Computed values

Pt₂CoAl₃ (P4/mmm, no. 123), ε_[110] = +1.5%, uniaxial by DFT (LDA) → D(E) averaged from about 0.2 eV below to about 0.2 eV above EF 0.599 states/eV per atom
WSi3C4 (Amm2) by DFT (LDA) → D(E) averaged from about 0.2 eV below to about 0.2 eV above EF 0.418 states/eV per atom
Sr₂Si₃Al (P6̄m2, no. 187) by r2SCAN-L (remark: doubtful) → D(E) averaged from about 0.2 eV below to about 0.2 eV above EF 0.442 states/eV per atom
Ta7Pt (I4/mmm) by BLYP → D(E) averaged from about 0.2 eV below to about 0.2 eV above EF 0.741 states/eV per atom